First-principles data

Q: What does HSE06 on r2SCAN geometries give for an O atom (bonded to 2 In and 1 Ga; 3.99 Å from the defect) at interstitial H (charge -1; as a hydroxyl; nearest metals Ga at 2.4 Å, Zn at 2.6 Å, In at 2.6 Å, Ga at 3.0 Å and Ga at 3.1 Å) in InGaZnO4 in a low-density amorphous state at 4.75 g/cm³ (remark: such values missed their lab check; a learned potential made the glass; metals trap two of the electrons, and in HSE06 such forms are almost never as stable as charge +1; includes a lasting rearrangement of the glass)?
A: The electric quadrupole coupling constant C_Q of the O-17 nucleus is 4.02 MHz.